bare (110)-oriented tungsten surface, C atom (bonded to 3 H and C; 4.2 Å above the adsorbate-free surface's top heavy atom) of intact adsorbed ZnEt2, at a coverage of 0.88/nm² by r2SCAN ΔSCF on r2SCAN+rVV10 geometries (remark: not checked against measurements; at best metastable, as a reacted form is lower; a charge-transfer final state, so the main line may lie higher) -> ΔBE (C 1s, adsorbate-free surface WF added) vs. C bonded to 3 H and C in DEZn gas -1.15 eV, final-state (screening) part of the C 1s shift (relative to C bonded to 3 H and C in gaseous ZnEt2, after adding the adsorbate-free surface's work function) -1.79 eV
bare 4H-SiC(11-20), C atom (in C5H7O2; bonded to H and 2 C, and to C of the surface) of reacted acetylacetone (enol) (split into C5H7O2 (on C and Si) and H (on C)), coverage 0.93 per nm² by HSE06 ΔSCF on r2SCAN+rVV10 geometries (remark: not checked against measurements; other products may be lower) -> shift in carbon 1s binding energy from that of carbon bonded to hydrogen and 2 carbon atoms in acetylacetone vapour -0.36 eV
am-Al2O3 with a surface OH concentration of 7.2 per nm², C atom (bonded to H, 2 C and Hf; one of 8 alike) of intact adsorbed Hf(MeCp)2Me(OMe), at a coverage of 0.45/nm² by PBEsol ΔSCF on r2SCAN+rVV10 geometries (remark: not checked against measurements; one small patch, and a learned potential made the glass; the surface is metastable, as it has a lower form; a bond of the surface opens) -> core-level C 1s binding-energy shift (relative to C bonded to H, 2 C and Hf in gaseous Hf(MeCp)2Me(OMe), a mean over 8 such atoms) -0.44 eV
bare Ge(100), with buckled dimers (p(2×2)), C atom (in C2H6N; bonded to 3 H and N; one of 2 alike) of the adsorbed product of the step Ta(NMe2)5 → Ta(NMe2)4* + NMe2*, coverage 0.78 per nm² by r2SCAN ΔSCF on r2SCAN+rVV10 geometries (remark: not checked against measurements; the product may have lower forms) -> ΔEb C 1s relative to C bonded to 3 H and N in PDMAT vapor -0.29 eV, initial-state part of the C 1s shift (relative to C bonded to 3 H and N in gaseous Ta(NMe2)5) 1.25 eV, final-state (screening) part of the C 1s shift (relative to C bonded to 3 H and N in gaseous Ta(NMe2)5) -1.54 eV
bare Co(0001), C atom (in C2H6Al; bonded to 3 H and Al; C-Al 1.95 Å) of the adsorbed product of the step AlHMe2 → AlMe2* + H*, coverage 1.19 per nm² by r2SCAN ΔSCF on r2SCAN+rVV10 geometries (remark: not checked against measurements; the product may have lower forms) -> core-level C 1s binding-energy shift (relative to C bonded to 3 H and Al in gaseous AlHMe2, after adding the adsorbate-free surface's work function) -1.44 eV, initial-state part of the C 1s shift (relative to C bonded to 3 H and Al in gaseous AlHMe2, after adding the adsorbate-free surface's work function) 0.60 eV, final-state (screening) part of the C 1s shift (relative to C bonded to 3 H and Al in gaseous AlHMe2, after adding the adsorbate-free surface's work function) -2.04 eV
h-BN (P6_3/mmc), defect pair of an oxygen-on-nitrogen substitution and a carbon-on-boron substitution, at the measured lattice, charge 0, atom: C with 2 N at 1.40 Å, part of the defect by r2SCAN ΔSCF (remark: such values missed their lab check) -> C 1s core-level shift with respect to C_N in the -1 charge state 5.90 eV, initial-state term of ΔEB(C 1s) (reference: C on the N site, defect charge -1) 5.93 eV, final-state contribution to the C 1s core-level shift relative to C on the N site in charge state -1 -0.03 eV
Si(100)(2×1) with 0.5 ML OH and 0.5 ML H paired on each dimer, with OH confined to one side of the row, C atom (in a molecule with no bond to the surface; bonded to 2 N) of intact adsorbed 1,3-dimethylimidazol-2-ylidene, at a coverage of 0.85/nm² by r2SCAN ΔSCF on r2SCAN+rVV10 geometries (remark: not checked against measurements; the surface is metastable, as it has a lower form; at best metastable, as a reacted form is lower; less sure, as electrons probably drifted into a level that the hole pulls down) -> core-level shift ΔEB of C 1s referenced to C bonded to 2 N in isolated IMe molecules 0.39 eV, final-state (screening) part of the C 1s shift (relative to C bonded to 2 N in gaseous IMe) -1.29 eV
a-Si2N2O carrying 1.7 NH2, 3.4 OH and 3.4 NH groups per square nanometre, C atom (in C2HF3O2; bonded to 2 O and C, and to N of the surface) of reacted CF3COOH (inserted into a surface Si-N bond), at a coverage of 0.85/nm² by r2SCAN ΔSCF on r2SCAN+rVV10 geometries (remark: not checked against measurements; one small patch, and a learned potential made the glass; the surface is metastable, as it has a lower form; other products may be lower) -> C 1s binding energy shift relative to C bonded to 2 O and C in gas-phase CF3COOH -1.62 eV, ΔBE_initial-state(C 1s) vs. C bonded to 2 O and C in CF3COOH(g) 0.26 eV, ΔBE_final-state(C 1s) vs. C bonded to 2 O and C in CF3COOH(g) -1.88 eV
clean In0.5Ga0.5As(110) slab, C atom (bonded to 3 H and O) of intact adsorbed MeOH, at a coverage of 0.69/nm² by HSE06 ΔSCF on r2SCAN+rVV10 geometries (remark: not checked against measurements; the alloy is an ordered stand-in; less sure, as electrons probably drifted into a level that the hole pulls down) -> BE(C 1s) − BE(1s of C bonded to 3 H and O in gaseous MeOH) -0.83 eV
clean β-Si3N4(0001) surface, C atom (in C6H14NSi; bonded to 2 H and C, and to Si of the surface; C-C 1.54 Å, C-surface Si 1.89 Å) of reacted SiH3(NiPr2) (split into C6H14NSi (on N and Si), H (on Si) and 2 × H (on N)), at a coverage of 0.67/nm² by HSE06 ΔSCF on r2SCAN+rVV10 geometries (remark: not checked against measurements; the surface is metastable, as it has a lower form; other products may be lower) -> C 1s binding energy shift relative to C bonded to 3 H and C in gas-phase SiH3(NiPr2) -0.98 eV
bare Al(111), C atom (in C5H5; bonded to H and 2 C, and to Al of the surface) of the adsorbed product of the step RuCp2 → Ru(C5H5)* + C5H5*, coverage 0.91 per nm² by RPBE ΔSCF on r2SCAN+rVV10 geometries (remark: not checked against measurements; the product may have lower forms) -> EB(C 1s) + Φ(adsorbate-free surface) − EB(C 1s, C bonded to H, 2 C and Ru in RuCp2 gas) -1.82 eV
bare (110)-oriented molybdenum surface, C atom (bonded to N and 3 C; one of 2 alike) of intact adsorbed SiH2(NHtBu)2, at a coverage of 0.65/nm² by PBEsol ΔSCF on r2SCAN+rVV10 geometries (remark: not checked against measurements; at best metastable, as a reacted form is lower) -> core-level C 1s binding-energy shift (relative to C bonded to N and 3 C in gaseous SiH2(NHtBu)2, after adding the adsorbate-free surface's work function) -0.26 eV
bare (111)-oriented copper surface, C atom (bonded to H and 2 C, and to Cu of the surface; one of 2 alike) of intact adsorbed ScCp3, at a coverage of 1.14/nm² by r2SCAN ΔSCF on r2SCAN+rVV10 geometries (remark: not checked against measurements; partly dissociated, with a bond stretched by over 18%) -> core-level C 1s binding-energy shift (relative to C bonded to H, 2 C and Sc in gaseous ScCp3, after adding the adsorbate-free surface's work function) -0.53 eV, initial-state part of the C 1s shift (relative to C bonded to H, 2 C and Sc in gaseous ScCp3, after adding the adsorbate-free surface's work function) 1.72 eV, final-state (screening) part of the C 1s shift (relative to C bonded to H, 2 C and Sc in gaseous ScCp3, after adding the adsorbate-free surface's work function) -2.25 eV
bare GaN(10-10), C atom (bonded to H, 2 C and Ru; C-C 1.42 to 1.52 Å, C-Ru 2.23 Å; one of 2 alike) of intact adsorbed RuCp2, coverage 1.01 per nm² by HSE06 ΔSCF on r2SCAN+rVV10 geometries (remark: not checked against measurements; partly dissociated, with a bond stretched by over 18%) -> core-level C 1s binding-energy shift (relative to C bonded to H, 2 C and Ru in gaseous RuCp2) -1.32 eV
fluorinated monoclinic HfO2(001), with 7.6 bridging F per nm², C atom (bonded to O and 2 C; one of 2 alike) of intact adsorbed acetylacetone (enol), coverage 0.95 per nm² by PBEsol ΔSCF on r2SCAN+rVV10 geometries (remark: not checked against measurements; one of several forms of this termination; the surface is metastable, as it has a lower form; less sure, as electrons probably drifted into a level that the hole pulls down) -> core-level C 1s binding-energy shift relative to C bonded to O and 2 C in gaseous Hacac, C-O 1.25 Å, C-C 1.43 to 1.50 Å 0.56 eV
hydroxylated β-Ga2O3(010) surface with 5.8 terminal and 5.8 bridging OH groups per nm², C atom (in C8H24N4Ta; bonded to 3 H and N; one of 8 alike) of the adsorbed product of the step O-H* + Ta(NMe2)5 → O-Ta(NMe2)4* + HNMe2, at a coverage of 0.73/nm² by PBEsol ΔSCF on r2SCAN+rVV10 geometries (remark: not checked against measurements; the product may have lower forms) -> ΔEb C 1s relative to C bonded to 3 H and N in PDMAT vapor -0.52 eV
clean bixbyite In2O3(111) surface, C atom (bonded to H and 2 C) of intact adsorbed hexafluoroacetylacetone (enol), at a coverage of 0.56/nm² by PBEsol ΔSCF on r2SCAN+rVV10 geometries (remark: not checked against measurements) -> C 1s core-level shift relative to C bonded to H and 2 C in gas-phase Hhfac -2.37 eV
(2×2) phase of fcc-site O on Ir(111) at 1/4 ML coverage, C atom (bonded to 3 H and C; one of 2 alike) of intact adsorbed HNEt2, at a coverage of 0.98/nm² by PBEsol ΔSCF on r2SCAN+rVV10 geometries (remark: not checked against measurements) -> core-level C 1s binding-energy shift (relative to C bonded to 3 H and C in gaseous HNEt2, after adding the adsorbate-free surface's work function) -0.49 eV
hydroxylated anatase TiO2(001), with 4.7 terminal OH per nm², C atom (in C11H18OTi; bonded to 3 C and Ti; one of 5 alike) of the adsorbed product of the step O-H* + O-Ti(C5Me5)(OMe)2* → (O)2Ti(C5Me5)(OMe)* + MeOH (earlier: Ti(C5Me5)(OMe)3 binds at O-H and loses OMe as MeOH), coverage 0.78 per nm² by r2SCAN ΔSCF on r2SCAN+rVV10 geometries (remark: not checked against measurements; the real surface's full reconstruction is left out; the product may have lower forms) -> core-level C 1s binding-energy shift (relative to C bonded to 3 C and Ti in gaseous Ti(C5Me5)(OMe)3) 0.30 eV, initial-state part of the C 1s shift (relative to C bonded to 3 C and Ti in gaseous Ti(C5Me5)(OMe)3) 1.26 eV, final-state (screening) part of the C 1s shift (relative to C bonded to 3 C and Ti in gaseous Ti(C5Me5)(OMe)3) -0.96 eV
clean RuAl(110) slab, C atom (bonded to 3 H and Si; one of 6 alike) of intact adsorbed SiMe3(NHSiMe3), at a coverage of 1.00/nm² by RPBE ΔSCF on r2SCAN+rVV10 geometries (remark: not checked against measurements; at best metastable, as a reacted form is lower; the hole is probably overscreened in this small cell; a charge-transfer final state, so the main line may lie higher) -> core-level C 1s binding-energy shift (relative to C bonded to 3 H and Si in gaseous SiMe3(NHSiMe3), after adding the adsorbate-free surface's work function) -0.05 eV
bare InP(110), C atom (bonded to 3 H and N; one of 8 alike) of intact adsorbed Hf(NMe2)4, coverage 0.68 per nm² by HSE06 ΔSCF on r2SCAN+rVV10 geometries (remark: not checked against measurements) -> C 1s CLS referenced to C bonded to 3 H and N in free Hf(NMe2)4, average of 8 like atoms -0.55 eV
am-SiO2 with a surface OH concentration of 4.1 per nm², C atom (in a molecule with no bond to the surface; bonded to 2 H and 2 C; one of 2 alike) of intact adsorbed BuOH, at a coverage of 0.69/nm² by PBEsol ΔSCF on r2SCAN+rVV10 geometries (remark: not checked against measurements; one small patch, and a learned potential made the glass; the surface is metastable, as it has a lower form) -> core-level C 1s binding-energy shift (relative to C bonded to 2 H and 2 C in gaseous BuOH, a mean over 2 such atoms) -0.80 eV
bare (0001)-oriented ruthenium surface, C atom (bonded to 2 H, N and C; C-N 1.47 Å, C-C 1.53 Å; one of 3 alike) of intact adsorbed Zr(NEtMe)4, at a coverage of 0.63/nm² by r2SCAN ΔSCF on r2SCAN+rVV10 geometries (remark: not checked against measurements) -> core-level C 1s binding-energy shift (relative to C bonded to 2 H, N and C in gaseous Zr(NEtMe)4, after adding the adsorbate-free surface's work function) -0.32 eV, initial-state part of the C 1s shift (relative to C bonded to 2 H, N and C in gaseous Zr(NEtMe)4, after adding the adsorbate-free surface's work function) 2.21 eV, final-state (screening) part of the C 1s shift (relative to C bonded to 2 H, N and C in gaseous Zr(NEtMe)4, after adding the adsorbate-free surface's work function) -2.53 eV
hydroxylated (-111) surface of monoclinic ZrO2 with 4.5 bridging OH groups per nm², C atom (in C5HF6O2; bonded to O and 2 C; one of 2 alike) of reacted hexafluoroacetylacetone (enol) (split into C5HF6O2 (on Zr) and H (on O)), at a coverage of 0.75/nm² by r2SCAN ΔSCF on r2SCAN+rVV10 geometries (remark: not checked against measurements; other products may be lower; less sure, as electrons probably drifted into a level that the hole pulls down) -> core-level C 1s binding-energy shift (relative to C bonded to O and 2 C in gaseous Hhfac, a mean over 2 such atoms) -1.68 eV, final-state (screening) part of the C 1s shift (relative to C bonded to O and 2 C in gaseous Hhfac, a mean over 2 such atoms) -1.48 eV
clean MgO(100) slab, C atom (bonded to 3 H and C; one of 8 alike) of intact adsorbed Ti(OiPr)4, at a coverage of 0.57/nm² by HSE06 ΔSCF on r2SCAN+rVV10 geometries (remark: not checked against measurements) -> core-level C 1s binding-energy shift (relative to C bonded to 3 H and C in gaseous Ti(OiPr)4) -0.74 eV
bare hexagonal La2O3(0001), C atom (in C4F3; bonded to 2 C, and to La of the surface) of reacted hexafluorobutadiene (split into 3 × F (on La) and C4F3 (on La and O)), coverage 0.83 per nm² by PBEsol ΔSCF on r2SCAN+rVV10 geometries (remark: not checked against measurements; other products may be lower; a little less sure, as it converged slowly) -> core-level shift of C 1s relative to C bonded to 2 C and F in gaseous C4F6 -4.89 eV
SiO2/4H-SiC structure with polar interfaces, C atom (bonded to 3 Si at 1.79 to 1.80 Å; 2.0 Å from the defect's centre; 5.9 Å into the 4H-SiC from the interface at the C face (000-1) of 4H-SiC) at a Si vacancy (charge -2; spin moment 2 μB; 3.8 Å into the 4H-SiC from the interface at the C face (000-1) of 4H-SiC) in a stack by PBEsol ΔSCF on HSE06 geometries (remark: atoms' shifts narrowly missed their lab check; one small model of the interface; the mean of any spin-split line) -> ΔEB(C 1s) relative to the same atom in the defect-free system -2.39 eV
amorphous InGaZnO4 with 6.9 OH per nm², C atom (bonded to 3 H and N; one of 6 alike) of intact adsorbed Ga(NMe2)3, coverage 0.86 per nm² by r2SCAN ΔSCF on r2SCAN+rVV10 geometries (remark: not checked against measurements; one small patch, and a learned potential made the glass; the surface is metastable, as it has a lower form; a bond of the surface opens) -> core-level C 1s binding-energy shift (relative to C bonded to 3 H and N in gaseous Ga(NMe2)3) -0.37 eV, initial-state part of the C 1s shift (relative to C bonded to 3 H and N in gaseous Ga(NMe2)3) 0.52 eV, final-state (screening) part of the C 1s shift (relative to C bonded to 3 H and N in gaseous Ga(NMe2)3) -0.89 eV
bare (111)-oriented rhodium surface, C atom (bonded to 3 H and Si; one of 3 alike) of intact adsorbed SiMe3(OH), at a coverage of 1.01/nm² by RPBE ΔSCF on r2SCAN+rVV10 geometries (remark: not checked against measurements) -> core-level C 1s binding-energy shift (relative to C bonded to 3 H and Si in gaseous SiMe3(OH), after adding the adsorbate-free surface's work function) -0.91 eV
am-Ta2O5 with a surface OH concentration of 4.7 per nm², C atom (in C4H12HfN2; bonded to 3 H and N; one of 4 alike) of the adsorbed product of the step O-H* + O-Hf(NMe2)3* → (O)2Hf(NMe2)2* + HNMe2 (earlier: Hf(NMe2)4 binds at O-H and loses NMe2 as HNMe2), at a coverage of 0.79/nm² by r2SCAN ΔSCF on r2SCAN+rVV10 geometries (remark: not checked against measurements; one small patch, and a learned potential made the glass; the surface is metastable, as it has a lower form; the product may have lower forms) -> C 1s CLS referenced to C bonded to 3 H and N in free Hf(NMe2)4, average of 8 like atoms -0.38 eV, ΔEIS(C 1s) relative to C bonded to 3 H and N in gaseous Hf(NMe2)4, averaged over 8 such atoms 0.34 eV, screening contribution to the C 1s CLS relative to gas-phase TDMAHf (C bonded to 3 H and N, averaged over 8 such atoms) -0.72 eV